Computed values

| formula | symmetry | system | functional | remark | workfunction [eV] |
|---|---|---|---|---|---|
| (100) orthorhombic Nb3WMo2 surface | #65 | 4.5 Å thick film | GGA-PBEsol | doubtful: the cells may differ in a second way, such as a distortion that only some of them made, so their differences needn't come from the stated change | 4.5 |